Computed values

r²SCAN+rVV10 run on initially bare tetragonal SrTiO3(001), TiO2-ended, after replacing 7.4 O per nm² by 2 F each, 1.21 nm² cell (remark: a rebuilt layer, which a real surface needn't reach; from a provisional projection; the slab may be too thin) finished: ICOHP before modification, averaged over the intact back bonds between O and lifted surface Sr bound to 5 added F = -0.64 eV, mean post-modification ICOHP of the unbroken back bonds to oxygen for a lifted surface strontium atom bonded to 5 of the added fluorine atoms = -0.17 eV
r²SCAN+rVV10 run on rutile-type GeO2(110) slab with 3.7 HF per nm² adsorbed on its originally bare surface, 1.07 nm² surface cell (remark: from a provisional projection; sensitive to the slab's thickness) finished: average Ge-O back-bond ICOHP before surface modification (bonds that stay intact, surface Ge that receives 1 added F) = -6.25 eV, ⟨ICOHP⟩ of intact Ge–O backbonds, after modification, surface Ge with 1 added F = -5.54 eV